- CuSn₂Sb₃ (Cc, no. 9): r2SCAN+rVV10 net magnetic moment 0.00 μB per atom
- Sr₅CaO₆ (C2/m, no. 12): r2SCAN net magnetic moment 0.00 μB per atom
- Li₃Cd₈ (R-3m, no. 166): r2SCAN+rVV10 net magnetic moment 0.00 μB per atom
- ZrTa₂N₄ (C2/m, no. 12): r2SCAN net magnetic moment 0.00 μB per atom
- Li₄Mo₃O₈ (C2, no. 5): r2SCAN+U net magnetic moment 0.00 μB per atom
- Mg₃₀FeNbO₃₂ (P4/mmm, no. 123): r2SCAN+U (remark: the magnetic order is undecided) net magnetic moment 0.02 μB per atom
- Ti₂NbBi (P4₂/mmc, no. 131): r2SCAN+rVV10 net magnetic moment 0.44 μB per atom
- PrGaTe₂ (Pmc2₁, no. 26): r2SCAN+rVV10 (remark: 4f moments left out) net magnetic moment 0.00 μB per atom
- CsTa(PO4)2 (C2/m): r2SCAN net magnetic moment 0.00 μB per atom
- CuGaAl₄Se₈ (P-42m, no. 111): r2SCAN net magnetic moment 0.00 μB per atom
- AcTaO₄ (Cmc2₁, no. 36): HSE06 net magnetic moment 0.00 μB per atom
- LiNi₂O₄ (Imma, no. 74): r2SCANh (remark: the magnetic order is undecided) net magnetic moment 0.14 μB per atom
- Li₇W₅O₁₆ (P1, no. 1): r2SCAN+U net magnetic moment 0.00 μB per atom
- Ba₃ZnO₄ (Pnma, no. 62): r2SCANh net magnetic moment 0.00 μB per atom
- Pr₂InN (Cmcm, no. 63): r2SCAN (remark: 4f moments left out) net magnetic moment 0.00 μB per atom
- Pd₃Al₂ (I4/mmm, no. 139): r2SCAN net magnetic moment 0.00 μB per atom
- CaSb2Te4 (R-3m): r2SCAN+rVV10 net magnetic moment 0.00 μB per atom
- Ba6In2O (P21/c): r2SCAN (remark: the magnetic order is undecided) net magnetic moment 0.10 μB per atom
- Mg2HgSe3 (Cmc21): HSEsol net magnetic moment 0.00 μB per atom
- Cu2SnTe3 (Imm2): r2SCAN net magnetic moment 0.00 μB per atom
- C15 YFe2 (Fd-3m): r2SCAN net magnetic moment 1.23 μB per atom [measured: saturation moment per atom 0.967 μB (0 K)]
- Ca₄Zn₂N (I4₁/amd, no. 141): r2SCAN net magnetic moment 0.00 μB per atom
- ordered Hf₁.₅Ti₀.₅N (Amm2, no. 38): r2SCAN net magnetic moment 0.00 μB per atom
- CoGa2O4 (Fd-3m): r2SCAN net magnetic moment 0.00 μB per atom
- In₂Ga₃As₃S₃ (Pmm2, no. 25): r2SCAN net magnetic moment 0.00 μB per atom
- Ba₈CuIn₂ (C2/m, no. 12): r2SCAN+rVV10 net magnetic moment 0.00 μB per atom
- Sr₂La₂MgSn₃O₁₂ (P1, no. 1): r2SCAN net magnetic moment 0.00 μB per atom
- Sc₂AlSi₂ (P4/mbm, no. 127): r2SCAN+rVV10 net magnetic moment 0.00 μB per atom
- BaZn₂O₃ (Cmc2₁, no. 36): r2SCANh net magnetic moment 0.00 μB per atom
- CuCrTeO₆ (Pnn2, no. 34): r2SCAN+U net magnetic moment 0.11 μB per atom
- Zn₂Cr₅(PO₄)₆ (P-1, no. 2): r2SCAN+U net magnetic moment 0.00 μB per atom
- HfFeAl₅ (P4/mmm, no. 123): r2SCAN net magnetic moment 0.00 μB per atom